[DFT-HSE06] CoCu3Al4 (P4/mmm), (110) surface, 4.1 Å film: workfunction = 4.57 eV
[r2SCAN+rVV10] Co₄AgSe₈ (F4̄3m), (001) surface, slab thickness = 5.0 Å: workfunction = 5.18 eV
[DFT-HSE06] ScNiAl₂ (Cmcm), (001) surface, slab thickness = 10.0 Å: workfunction = 3.95 eV
[DFT-r2SCAN] MgCu5 (R32), (10-10) surface, 3.9 Å film: workfunction = 3.94 eV